Simulation summary

HgSe (mercury selenide) (I4/mmm)
functional: PBEsol
average DOS within approximately ±0.2 eV of the Fermi level: 0.464 states/eV per atom
average band velocity magnitude at E_F: 7.427 10⁵ m/s

WMoIr2Ni4 (Amm2)
functional: MGGAC
average DOS within approximately ±0.2 eV of the Fermi level: 0.793 states/eV per atom

HfTi2Te6 (P-31m)
functional: r²SCAN+rVV10
remark: doubtful: the average over energy may be far from the value at the Fermi level itself, and can even change the other way
average DOS within approximately ±0.2 eV of the Fermi level: 0.401 states/eV per atom

Re3Se2Te4 (P-6m2)
functional: LDA
average DOS within approximately ±0.2 eV of the Fermi level: 1.053 states/eV per atom
highest spin magnetic moment among all atomic sites: 0.000 μB

LaPtAl (C2/m), using the LaNiAl cell parameters
functional: AM05
average DOS within approximately ±0.2 eV of the Fermi level: 0.477 states/eV per atom

Hf4Ru3Zn (P4/mmm)
functional: HSE06
average DOS within approximately ±0.2 eV of the Fermi level: 0.146 states/eV per atom

YPdGeSi (Cmcm), using the YNiGeSi cell parameters
functional: PBEsol
average DOS within approximately ±0.2 eV of the Fermi level: 0.329 states/eV per atom

TaRuCoGa (F-43m), biaxially strained by +2% in the (111) plane
functional: HISS
average DOS within approximately ±0.2 eV of the Fermi level: 0.235 states/eV per atom
spin polarization P close to the Fermi level: 99.76 %
highest spin magnetic moment among all atomic sites: 1.609 μB

Fe8Pt (I4/mmm), FM ordering
functional: r2SCAN
average DOS within approximately ±0.2 eV of the Fermi level: 0.495 states/eV per atom
spin polarization P close to the Fermi level: -52.03 %
highest spin magnetic moment among all atomic sites: 2.853 μB

Fe4Co4N (I4/mmm), +1.2% shear strain between [110] and [001]
functional: LDA
average DOS within approximately ±0.2 eV of the Fermi level: 1.071 states/eV per atom
spin polarization P close to the Fermi level: -49.16 %
highest spin magnetic moment among all atomic sites: 2.334 μB

Ba2Zn2GeSn (P-6m2), +3% uniaxial strain along [0001]
functional: HSE06
average DOS within approximately ±0.2 eV of the Fermi level: 0.205 states/eV per atom

CsTlTaCl6 (P3m1), +3% biaxial strain in the (0001) plane
functional: PBEsol
average DOS within approximately ±0.2 eV of the Fermi level: 1.065 states/eV per atom
energy difference ΔE with respect to the unstrained lattice: 5.315 meV per atom
average of the two in-plane principal stresses (tension taken as positive): 0.932 GPa

La2Pd4Al3Si (P-4m2), biaxially strained by +0.8% in the (100) plane
functional: HSE06
remark: doubtful
average DOS within approximately ±0.2 eV of the Fermi level: 0.488 states/eV per atom

Zr3AlO (Cmcm), biaxially strained by +0.5% in the (001) plane
functional: HSE12
average DOS within approximately ±0.2 eV of the Fermi level: 0.379 states/eV per atom
energy difference ΔE with respect to the unstrained lattice: 0.702 meV per atom
average of the two in-plane principal stresses (tension taken as positive): 1.325 GPa

CoSn2 (cobalt distannide) (I4/mcm), biaxially strained by +1.6% in the (100) plane
functional: WC
average DOS within approximately ±0.2 eV of the Fermi level: 0.543 states/eV per atom

SrMg2Hg2 (I4/mmm)
functional: MS-PBEl
average DOS within approximately ±0.2 eV of the Fermi level: 0.538 states/eV per atom